Calculated properties

## C₆H₆N₂O₂Te [P-1], at 1.5 GPa
PET-OMat-S+D3(BJ) (machine-learned potential) results
lowest Γ-point phonon frequency excluding acoustic modes (imaginary reported as negative): 55.68 1/cm

## BiBaSe₂F [P4/nmm]
GGA-PBEsol results
calculated energy band gap: 0.6 eV